Relaxed structures from a DFT study of the asymmetric 61.9° grain boundary (1 -5 5)/(-7 -1 1) (Σ17) in A15 Mo3Si

They can include metastable forms and reference structures, such as a clean host or a free molecule. Learned potentials proposed many of the starting structures, and made any amorphous part.

A form of the boundary (270 Mo and 90 Si atoms), relaxed in r2SCAN:
360
Lattice="6.9069 0 0.0024 3.4535 24.6626 0.0123 0.2602 -4.5764 31.235" pbc="T T T"
Si 3.453 0 0
Mo 9.497 19.715 0.039
Mo 5.176 13.554 0.116
Mo 2.606 7.353 0.333
Si 6.918 2.413 0.413
Mo 5.178 15.988 0.373
Mo 7.774 22.131 0.466
Mo 7.761 9.769 0.614
Mo 5.167 18.4 0.69
Si 3.469 4.825 0.833
Mo 2.596 12.216 0.845
Mo 6.045 -0.121 0.862
Mo 7.764 14.661 1.085
Mo 5.167 20.81 1.086
Si 6.914 7.236 1.223
Mo 4.315 2.294 1.267
Mo 2.585 17.077 1.375
Si 3.457 9.646 1.482
Mo 5.179 23.208 1.492
Mo 6.062 4.709 1.701
Si 6.909 12.1 1.687
Mo 7.757 19.479 1.732
Mo 1.734 0.951 1.895
Si 3.445 14.547 1.931
Mo 4.32 7.11 2.077
Si 6.898 16.968 2.243
Mo 9.52 21.882 2.158
Mo 1.742 3.374 2.313
Mo 6.029 9.534 2.324
Mo 4.314 11.978 2.544
Si 3.449 19.375 2.617
Mo 7.738 24.264 2.563
Mo 1.744 5.778 2.757
Mo 6.025 14.419 2.775
Mo 6.053 2.034 2.948
Si 6.881 21.762 3.03
Mo 1.736 8.198 3.075
Mo 4.334 16.855 3.086
Mo 1.722 10.637 3.252
Mo 4.343 4.478 3.425
Mo 5.952 19.278 3.42
Si 10.376 24.124 3.419
Mo 8.644 13.087 3.499
Si 3.499 1.889 3.816
Mo 6.065 6.889 3.846
Mo 8.631 15.509 3.788
Mo 4.377 21.636 3.963
Mo 4.282 9.322 4.063
Mo 8.657 17.917 4.084
Mo 6.083 11.781 4.197
Si 6.943 4.347 4.286
Mo 5.952 23.981 4.3
Mo 8.625 20.323 4.438
Mo 4.245 14.22 4.467
Mo 0.956 1.702 4.577
Si 3.475 6.782 4.755
Mo 6.129 16.599 4.795
Si 6.894 9.251 4.867
Mo 8.639 22.714 4.889
Mo 2.57 4.113 5.094
Si 3.384 11.668 5.075
Mo 5.247 0.45 5.248
Si 6.95 14.094 5.261
Mo 4.194 18.957 5.299
Mo 7.826 6.625 5.564
Si 3.391 16.517 5.563
Si 6.897 18.876 5.637
Mo 5.23 2.912 5.733
Mo 6.151 21.292 5.822
Mo 2.439 9.266 5.858
Mo 7.875 11.559 5.97
Mo 5.234 5.361 6.246
Si 3.299 21.276 6.314
Mo 2.749 1.383 6.378
Mo 2.561 14.046 6.383
Mo 5.106 10.168 6.534
Mo 4.172 23.68 6.468
Mo 5.072 12.722 6.611
Si 6.956 23.641 6.566
Si 7.011 1.438 6.841
Mo 7.964 16.247 6.797
Mo 0.784 3.861 6.886
Mo 5.245 15.352 6.87
Mo 8.829 19.15 7.155
Mo 2.642 5.73 7.32
Mo 4.379 7.533 7.531
Mo 6.057 17.82 7.567
Mo 3.563 3.283 7.784
Mo 7.168 13.596 7.779
Si 1.708 8.088 7.876
Mo 4.397 19.708 7.947
Mo 8.4 22.339 8.104
Mo 5.13 0.713 8.192
Mo 3.462 16.895 8.163
Si 5.422 22.095 8.221
Mo 6.899 6.247 8.41
Si 6.204 8.853 8.365
Mo 7.858 10.617 8.378
Mo 2.713 12.3 8.644
Si 5.326 11.493 8.723
Mo 2.818 -0.181 8.793
Mo 7.069 20.155 8.896
Mo 1.161 1.698 8.986
Mo 6.157 3.393 9.094
Mo 3.567 9.589 9.1
Mo 4.415 14.022 9.076
Si 8.817 14.953 9.14
Si 1.774 4.298 9.406
Mo 6.177 15.733 9.436
Mo 0.125 -1.074 9.462
Mo 4.467 5.12 9.522
Mo 7.902 17.441 9.674
Mo 2.709 6.785 9.968
Si 5.299 18.256 9.982
Mo 7.054 12.981 10.106
Mo 9.629 19.11 10.06
Mo 3.618 2.311 10.171
Si 5.224 7.612 10.181
Mo 7.88 8.472 10.365
Mo 4.473 20.788 10.413
Si 8.799 21.617 10.539
Mo 3.575 16.364 10.672
Mo 6.234 22.452 10.702
Mo 6.146 10.167 10.767
Si 1.857 11.01 10.845
Mo 4.518 -0.5 10.929
Mo 7.018 5.723 10.896
Mo 4.414 11.878 11.104
Si 1.865 0.346 11.16
Mo 6.191 1.216 11.195
Mo 2.695 13.561 11.406
Mo 7.054 19.716 11.361
Mo 0.989 2.922 11.593
Mo 3.554 9.107 11.621
Si 5.289 14.424 11.613
Si 5.322 3.765 11.707
Mo 7.913 15.255 11.774
Mo 0.157 -1.553 11.936
Mo 2.727 4.608 11.953
Mo 6.194 16.939 12.125
Mo 4.438 6.295 12.336
Si 8.772 17.791 12.255
Si 1.849 7.141 12.511
Mo 7.033 12.47 12.456
Mo 4.458 18.635 12.47
Mo 3.605 1.827 12.593
Mo 6.17 7.988 12.714
Mo 9.643 20.316 12.789
Si 5.32 21.17 12.927
Mo 7.893 9.691 13.076
Mo 3.578 15.872 13.116
Mo 7.924 22.012 13.078
Mo 7.03 5.205 13.312
Si 5.287 10.532 13.267
Mo 2.741 -0.96 13.36
Mo 2.713 11.383 13.44
Si 5.33 -0.108 13.485
Mo 0.999 0.748 13.667
Mo 4.441 13.088 13.8
Mo 7.053 19.238 13.799
Mo 6.173 2.429 13.984
Mo 3.581 8.595 14.032
Si 8.77 13.932 13.986
Si 1.869 3.27 14.163
Mo 6.18 14.778 14.162
Mo 4.449 4.118 14.335
Mo 0.138 -2.036 14.41
Mo 7.908 16.468 14.502
Mo 2.724 5.809 14.697
Si 5.316 17.306 14.68
Mo 7.038 11.986 14.821
Mo 9.632 18.155 14.845
Si 5.317 6.65 14.891
Mo 3.599 1.339 15.026
Mo 7.904 7.503 15.06
Mo 4.454 19.839 15.173
Si 8.77 20.692 15.335
Mo 6.179 9.199 15.433
Mo 3.588 15.388 15.524
Mo 6.18 21.532 15.468
Si 1.862 10.05 15.618
Mo 7.043 4.712 15.713
Mo 4.452 -1.432 15.768
Mo 4.453 10.901 15.804
Si 1.862 -0.592 15.902
Mo 6.178 0.261 16.064
Mo 2.728 12.597 16.177
Mo 7.032 18.761 16.211
Si 5.315 13.45 16.346
Mo 1 1.945 16.392
Mo 3.593 8.114 16.416
Mo 7.908 14.292 16.54
Si 5.315 2.794 16.557
Mo 2.723 3.632 16.735
Mo 3.587 22.136 16.824
Mo 6.182 15.982 16.902
Mo 4.452 5.323 17.075
Si 8.763 16.83 17.074
Mo 7.051 11.506 17.205
Si 1.862 6.169 17.251
Mo 4.459 17.671 17.253
Mo 3.578 0.862 17.437
Mo 6.191 7.012 17.437
Mo 9.633 19.353 17.57
Mo 7.919 8.717 17.797
Si 5.302 20.208 17.752
Mo 3.602 14.895 17.925
Mo 7.89 21.06 17.877
Si 5.345 9.568 17.97
Mo 7.053 4.229 18.121
Mo 2.708 -1.912 18.159
Mo 2.739 10.409 18.161
Si 5.312 -1.07 18.31
Mo 0.989 -0.216 18.448
Mo 4.462 12.112 18.523
Mo 7.027 18.273 18.644
Si 8.783 12.959 18.726
Mo 6.174 1.466 18.767
Mo 3.599 7.63 18.781
Mo 6.193 13.805 18.901
Si 1.859 2.309 18.982
Mo 4.438 3.161 19.112
Mo 7.905 15.493 19.284
Mo 10.474 21.653 19.301
Mo 2.719 4.845 19.463
Si 5.31 16.335 19.53
Si 5.343 5.677 19.624
Mo 7.078 10.993 19.616
Mo 9.643 17.178 19.644
Mo 7.937 6.539 19.831
Mo 3.578 0.384 19.876
Mo 4.44 18.884 20.042
Mo 6.217 8.222 20.133
Si 8.767 19.754 20.077
Mo 3.614 14.377 20.341
Mo 6.114 20.6 20.308
Si 1.867 9.09 20.389
Mo 4.398 -2.352 20.535
Mo 4.486 9.934 20.47
Mo 7.057 3.736 20.565
Si 1.833 -1.516 20.698
Mo 6.159 -0.687 20.824
Mo 2.752 11.628 20.872
Mo 3.578 7.12 21.131
Si 5.407 12.488 21.056
Mo 7.014 17.789 21.066
Mo 1.002 0.99 21.177
Si 5.333 1.844 21.255
Mo 7.923 13.315 21.269
Mo 2.73 2.66 21.563
Mo 6.164 14.98 21.715
Mo 4.455 4.368 21.801
Si 8.858 15.802 21.831
Mo 3.6 21.174 21.772
Si 1.814 5.147 22.097
Mo 7.065 10.511 22.137
Mo 4.475 16.707 22.143
Mo 6.216 6.079 22.161
Mo 3.563 -0.055 22.341
Mo 9.471 18.402 22.251
Mo 7.814 20.281 22.444
Si 5.306 8.607 22.514
Mo 7.919 7.8 22.593
Mo 3.732 13.853 22.827
Mo 2.774 9.483 22.859
Si 4.428 11.247 22.872
Si 5.209 -1.995 23.016
Mo 5.501 19.387 23.045
Mo 2.231 -2.239 23.132
Mo 7.169 3.205 23.074
Mo 6.234 0.392 23.29
Si 8.923 12.012 23.361
Mo 3.464 6.504 23.457
Mo 7.069 16.817 23.453
Mo 4.575 2.28 23.67
Mo 6.253 12.568 23.706
Mo 7.989 14.37 23.917
Mo 1.803 0.95 24.082
Mo 2.668 3.853 24.44
Mo 5.387 4.748 24.367
Mo 9.848 16.239 24.351
Si 3.621 18.662 24.396
Mo 5.559 7.378 24.626
Si 3.675 -3.54 24.671
Mo 5.525 9.932 24.702
Mo 6.46 -3.58 24.769
Si 7.333 -1.176 24.923
Mo 8.07 6.054 24.854
Mo 7.883 18.717 24.859
Mo 5.398 14.739 24.991
Mo 2.756 8.541 25.267
Mo 4.481 -1.192 25.415
Mo 8.193 10.834 25.379
Mo 5.402 17.188 25.504
Si 3.735 1.224 25.6
Si 7.24 3.584 25.674
Mo 2.806 13.475 25.673
Mo 6.437 1.143 25.938
Si 3.681 6.006 25.976
Mo 5.384 19.65 25.989
Mo 8.062 15.987 26.143
Si 7.247 8.432 26.162
Mo 1.993 -2.614 26.348
Mo 4.502 3.501 26.442
Si 3.737 10.85 26.37
Si 7.156 13.318 26.482
Mo 9.675 18.398 26.66
Mo 2.006 -0.223 26.799
Mo 6.386 5.88 26.77
Mo 4.679 -3.881 26.937
Mo 4.549 8.319 27.04
Si 3.689 15.754 26.951
Mo 1.975 2.183 27.153
Mo 6.35 10.778 27.174
Mo 6.254 -1.535 27.274
Mo 2 4.591 27.449
Mo 4.567 13.211 27.391
Si 7.133 18.211 27.421
Mo 1.987 7.013 27.738
Si 0.256 -4.024 27.818
Mo 4.68 0.822 27.817
Mo 6.288 15.622 27.812
Mo 8.91 9.463 27.985
Si 3.75 -1.662 28.207
Mo 6.298 3.245 28.151
Mo 8.896 11.902 28.162
Mo 4.578 18.067 28.289
Mo 4.607 5.681 28.462
Mo 8.888 14.322 28.48
Si 7.183 0.725 28.62
Mo 2.894 -4.164 28.674
Mo 6.317 8.122 28.693
Mo 4.603 10.566 28.913
Mo 8.89 16.727 28.924
Si 3.734 3.132 28.994
Mo 1.111 -1.782 29.079
Mo 6.312 12.99 29.16
Si 7.187 5.553 29.306
Mo 8.897 19.149 29.342
Mo 2.875 0.621 29.504
Si 3.723 8 29.55
Mo 4.57 15.391 29.536
Mo 5.453 -3.108 29.745
Si 7.175 10.454 29.755
Mo 8.047 3.023 29.862
Si 3.718 12.865 30.014
Mo 6.317 17.807 29.97
Mo 5.465 -0.709 30.151
Mo 2.867 5.439 30.152
Mo 1.133 -4.442 30.362
Mo 8.036 7.884 30.392
Si 7.163 15.276 30.404
Mo 5.465 1.701 30.547
Mo 2.871 10.331 30.623
Mo 2.858 -2.03 30.771
Si 3.714 17.687 30.824
Mo 5.453 4.112 30.864
Mo 8.026 12.747 30.904
Mo 5.455 6.546 31.121
Mo 1.134 0.386 31.198

A form of the boundary (282 Mo and 94 Si atoms), relaxed in r2SCAN:
376
Lattice="6.9069 0 0.0011 3.4535 24.6626 0.0107 2.9243 9.331 32.4711" pbc="T T T"
Mo 4.322 19.714 0.101
Mo 3.454 1.207 0.186
Mo 7.77 7.355 0.259
Si 8.63 14.768 0.284
Mo 9.5 22.125 0.482
Mo 3.445 3.624 0.57
Mo 6.055 9.769 0.572
Si 5.179 17.187 0.601
Mo 7.773 12.207 0.846
Mo 3.453 6.033 0.945
Mo 4.32 24.543 0.852
Si 8.638 19.599 0.955
Mo 6.034 14.642 1.132
Mo 6.035 2.294 1.222
Mo 3.46 8.444 1.271
Si 5.192 22.008 1.332
Mo 7.769 17.069 1.455
Mo 0.857 4.714 1.62
Mo 3.459 10.867 1.562
Si 8.628 24.423 1.706
Mo 3.452 13.304 1.836
Mo 6.046 19.477 1.819
Mo 6.04 7.113 1.986
Si 1.718 2.184 2.077
Mo 3.452 15.733 2.145
Mo 7.768 21.89 2.204
Mo 7.793 9.523 2.281
Si 5.168 4.592 2.475
Mo 6.043 11.96 2.542
Mo 3.458 18.152 2.491
Mo 6.038 24.303 2.571
Mo 7.759 14.405 2.832
Mo 4.311 2.069 2.949
Si 1.735 6.995 2.86
Mo 3.469 20.567 2.859
Si 5.198 9.404 3.135
Mo 6.038 16.824 3.175
Mo 3.463 22.969 3.225
Mo 2.567 4.477 3.345
Si 8.636 11.844 3.384
Mo 7.784 19.248 3.514
Mo 10.354 25.391 3.574
Mo 4.322 6.868 3.719
Si 5.174 14.291 3.675
Mo 6.039 21.645 3.915
Mo 6.876 3.141 3.982
Mo 2.623 9.279 3.998
Si 8.637 16.709 3.998
Mo 4.324 11.74 4.236
Mo 7.795 24.044 4.259
Mo 6.881 5.542 4.418
Si 5.192 19.121 4.395
Mo 2.585 14.164 4.507
Mo 2.564 1.821 4.623
Mo 6.944 7.951 4.733
Si 8.666 21.536 4.794
Mo 6.947 10.364 4.942
Mo 4.277 16.589 4.879
Mo 4.267 4.26 5.072
Si 5.178 23.912 5.134
Mo 6.897 12.821 5.212
Mo 9.557 19.005 5.205
Si 5.116 1.672 5.5
Mo 2.575 6.634 5.491
Mo 6.885 15.247 5.523
Mo 4.418 9.061 5.695
Mo 4.316 21.408 5.718
Mo 2.565 11.489 5.899
Mo 6.941 17.672 5.855
Si 1.643 4.134 5.962
Mo 9.613 23.825 5.95
Mo 4.315 13.974 6.216
Mo 6.888 20.092 6.238
Mo 4.209 26.194 6.264
Si 5.155 6.554 6.439
Si 1.874 8.942 6.627
Mo 9.349 16.364 6.597
Si 5.314 11.42 6.722
Mo 6.886 22.477 6.663
Mo 6 3.903 6.757
Mo 6.824 24.901 6.936
Si 8.537 13.774 6.971
Mo 4.427 18.717 6.978
Mo 7.751 6.414 7.269
Si 5.25 16.288 7.317
Mo 3.341 2.707 7.358
Mo 9.415 21.189 7.433
Mo 6.293 8.919 7.532
Si 8.649 18.866 7.57
Mo 7.718 11.199 7.701
Mo 3.353 5.107 7.952
Mo 4.49 23.509 8.1
Mo 9.297 25.94 8.093
Mo 3.85 9.922 8.206
Mo 5.884 13.787 8.223
Si 8.686 23.544 8.164
Mo 3.536 12.428 8.277
Si 5.053 25.921 8.528
Mo 7.718 3.643 8.561
Si 3.3 14.934 8.584
Mo 7.55 15.717 8.583
Mo 5.523 21.028 8.611
Mo 6.472 18.324 8.737
Mo 5.924 5.494 8.994
Mo 9.359 17.306 9.197
Si 4.854 3.186 9.339
Mo 4.13 7.223 9.309
Mo 8.302 13.181 9.483
Mo 3.891 19.297 9.488
Mo 2.161 8.662 9.573
Si 6.711 7.78 9.693
Si 10.082 21.826 9.81
Mo 7.363 22.429 9.839
Mo 6.983 25.247 9.85
Mo 4.967 16.386 9.881
Mo 1.585 5.95 10.14
Mo 7.409 10.32 10.206
Mo 8.199 19.91 10.264
Si 3.087 11.15 10.371
Mo 5.722 11.955 10.378
Mo 9.323 24.276 10.413
Mo 2.407 3.13 10.724
Mo 10.918 26.121 10.686
Mo 4.047 13.675 10.765
Mo 4.877 9.284 10.858
Si 6.594 14.549 10.85
Mo 5.017 23.277 10.961
Si 6.752 4.02 11.065
Mo 9.208 15.356 11.105
Mo 4.095 4.841 11.189
Mo 7.488 17.082 11.304
Si 3.176 17.9 11.574
Mo 5.749 18.763 11.586
Mo 5.786 6.497 11.724
Mo 8.413 26.748 11.726
Si 3.192 7.379 11.815
Mo 8.323 12.618 11.827
Mo 4.036 20.465 11.932
Si 6.627 21.313 12.03
Mo 7.491 8.172 12.135
Mo 4.92 16.006 12.343
Mo 9.212 22.165 12.263
Mo 2.302 9.842 12.474
Mo 7.499 23.896 12.534
Mo 1.518 5.435 12.597
Si 6.591 10.686 12.649
Mo 4.027 11.542 12.809
Mo 8.332 19.41 12.812
Si 10.122 24.749 12.792
Mo 5.811 25.608 12.812
Mo 5.769 13.217 13.106
Si 3.19 14.075 13.296
Mo 11.014 27.331 13.262
Mo 4.901 8.78 13.375
Mo 7.486 14.917 13.434
Si 6.683 28.14 13.368
Mo 4.927 22.823 13.456
Mo 5.805 4.337 13.629
Mo 9.221 16.604 13.723
Si 6.643 17.478 13.833
Mo 4.047 6.005 14.023
Mo 4.05 18.323 14.007
Mo 8.351 12.128 14.193
Mo 8.386 26.228 14.193
Si 6.643 6.847 14.273
Mo 5.779 20.019 14.283
Si 10.091 20.867 14.432
Mo 2.328 7.672 14.461
Mo 7.501 21.725 14.589
Mo 7.503 9.367 14.84
Mo 4.916 15.538 14.774
Mo 9.239 23.419 14.918
Mo 1.478 4.924 15.038
Si 3.193 10.198 15.009
Si 6.657 24.289 15.056
Mo 5.768 11.05 15.18
Mo 8.367 18.947 15.291
Mo 10.98 25.131 15.263
Mo 4.046 12.748 15.508
Mo 5.801 26.813 15.621
Si 6.63 13.602 15.66
Mo 4.909 8.279 15.82
Mo 9.226 14.449 15.804
Si 10.092 27.653 15.82
Mo 4.928 22.351 15.899
Mo 7.513 28.496 16.032
Mo 7.504 16.156 16.098
Si 3.192 17.003 16.233
Mo 5.777 5.511 16.435
Mo 5.786 17.851 16.369
Si 3.198 6.354 16.647
Mo 8.362 11.655 16.568
Mo 8.381 25.728 16.647
Mo 4.064 19.557 16.663
Mo 7.489 7.194 16.846
Si 6.661 20.405 16.807
Mo 9.244 21.259 16.959
Mo 2.31 8.876 17.204
Mo 4.923 15.059 17.176
Mo 7.522 22.957 17.287
Si 6.633 9.718 17.411
Mo 11.812 29.083 17.429
Mo 4.051 10.588 17.549
Si 10.097 23.809 17.457
Mo 5.787 24.64 17.627
Mo 8.374 18.469 17.693
Mo 5.789 12.282 17.878
Si 3.199 13.14 18.035
Mo 10.962 26.335 18.006
Mo 7.511 13.988 18.184
Si 6.647 27.16 18.194
Mo 4.904 7.779 18.274
Mo 4.939 21.879 18.274
Mo 9.243 28.002 18.443
Mo 9.24 15.684 18.46
Si 6.647 16.529 18.633
Mo 4.069 17.403 18.744
Mo 7.485 29.669 18.838
Mo 8.363 11.184 19.011
Mo 5.804 19.09 19.033
Si 6.607 5.867 19.099
Mo 8.389 25.227 19.092
Mo 2.276 6.676 19.205
Si 10.1 19.932 19.171
Mo 7.521 20.79 19.361
Mo 7.479 8.399 19.655
Si 3.168 9.258 19.675
Mo 4.958 14.597 19.655
Mo 9.263 22.464 19.658
Si 6.699 23.321 19.818
Mo 5.791 10.111 19.933
Mo 11.772 28.572 19.87
Mo 10.988 24.165 19.992
Mo 8.37 18.001 20.124
Mo 4.078 11.842 20.204
Mo 5.799 25.835 20.332
Si 6.664 12.694 20.437
Mo 9.254 13.542 20.535
Mo 4.967 21.388 20.64
Mo 4.877 7.259 20.741
Si 10.098 26.628 20.652
Mo 7.504 27.51 20.743
Mo 7.541 15.244 20.881
Si 10.114 16.107 20.893
Mo 5.802 16.925 21.163
Mo 9.195 29.166 21.278
Mo 4.082 18.651 21.362
Si 6.538 29.987 21.402
Mo 8.273 10.73 21.505
Si 6.696 19.458 21.617
Mo 8.413 24.723 21.608
Mo 9.243 20.332 21.702
Mo 10.883 30.877 21.742
Mo 2.372 7.885 21.781
Mo 3.968 9.731 22.054
Mo 7.568 22.052 22.089
Si 10.203 22.857 22.095
Mo 5.091 14.097 22.203
Mo 5.881 23.687 22.26
Mo 11.705 28.057 22.327
Mo 6.308 8.76 22.617
Mo 5.927 11.578 22.628
Mo 8.323 17.621 22.586
Si 3.208 12.181 22.657
Si 6.579 26.227 22.774
Mo 11.129 25.345 22.893
Mo 9.399 14.71 22.979
Mo 4.988 20.826 22.984
Si 8.436 30.821 23.128
Mo 9.16 26.784 23.157
Mo 3.931 16.701 23.269
Mo 7.366 28.512 23.473
Mo 6.819 15.682 23.729
Si 8.237 8.085 23.938
Mo 7.767 12.979 23.856
Mo 5.74 18.289 23.884
Si 9.99 19.073 23.882
Mo 5.572 30.364 23.905
Mo 7.406 20.22 24.244
Mo 9.754 21.579 24.19
Si 4.604 10.463 24.303
Mo 9.44 24.084 24.26
Mo 3.993 8.067 24.374
Mo 8.8 10.498 24.367
Mo 9.938 28.9 24.515
Mo 5.572 22.808 24.766
Si 4.641 15.141 24.897
Mo 6.997 25.088 24.935
Mo 3.875 12.818 25.034
Si 8.04 17.719 25.15
Mo 9.949 31.3 25.109
Mo 5.539 27.593 25.198
Mo 6.466 9.106 25.531
Mo 8.863 15.289 25.489
Si 4.753 20.233 25.496
Si 7.976 22.587 25.745
Mo 7.29 30.103 25.709
Mo 6.404 11.53 25.804
Si 11.416 25.065 25.839
Mo 3.941 17.643 25.869
Si 8.135 27.453 26.028
Mo 9.081 7.813 26.203
Mo 6.402 13.915 26.229
Mo 8.975 20.033 26.251
Mo 3.677 10.182 26.516
Si 11.647 29.873 26.505
Mo 6.349 16.335 26.612
Mo 10.725 22.518 26.567
Mo 8.975 12.599 26.749
Mo 8.872 24.946 26.772
Mo 6.405 18.759 26.943
Mo 10.715 27.373 26.976
Si 8.174 32.334 26.967
Si 8.112 10.095 27.333
Mo 3.733 15.002 27.262
Mo 6.393 21.186 27.255
Mo 9.023 29.747 27.394
Mo 6.343 23.643 27.525
Mo 9.013 17.418 27.587
Si 4.624 12.471 27.673
Mo 6.346 26.056 27.734
Mo 10.726 32.186 27.844
Mo 10.705 19.842 27.96
Mo 6.409 28.464 28.049
Si 8.098 14.886 28.072
Mo 5.495 9.962 28.208
Mo 8.966 22.267 28.231
Si 4.653 17.298 28.469
Mo 10.668 24.728 28.469
Mo 6.414 30.866 28.485
Mo 7.251 12.362 28.552
Mo 8.968 27.139 28.748
Si 8.116 19.716 28.791
Mo 2.936 8.616 28.893
Mo 5.506 14.758 28.952
Si 4.654 22.163 29.083
Mo 10.723 29.53 29.122
Mo 9.827 11.038 29.242
Mo 7.252 17.183 29.292
Si 8.093 24.603 29.332
Mo 8.979 31.938 29.517
Mo 9.821 13.44 29.607
Mo 5.531 19.602 29.634
Si 11.555 27.012 29.607
Mo 7.252 9.704 29.896
Mo 7.247 22.047 29.925
Mo 9.832 15.854 29.976
Si 8.122 29.415 29.992
Mo 5.497 24.483 30.186
Mo 5.523 12.117 30.263
Mo 9.838 18.274 30.322
Si 11.572 31.823 30.39
Mo 7.25 26.894 30.481
Mo 7.244 14.53 30.648
Mo 9.838 20.703 30.631
Si 4.662 9.584 30.761
Mo 12.433 29.292 30.847
Mo 9.831 23.14 30.905
Mo 5.521 16.938 31.012
Si 8.098 11.999 31.135
Mo 9.83 25.562 31.195
Mo 7.255 31.712 31.245
Mo 7.256 19.364 31.335
Si 4.652 14.408 31.512
Mo 9.837 27.974 31.521
Mo 8.97 9.464 31.615
Mo 5.517 21.8 31.62
Si 8.111 16.82 31.866
Mo 7.235 24.238 31.895
Mo 9.845 30.382 31.897
Mo 3.79 11.882 31.985
Si 4.66 19.238 32.183
Mo 5.52 26.652 32.208
Mo 9.836 32.8 32.28
Mo 8.968 14.293 32.366
Si 8.104 21.662 32.471
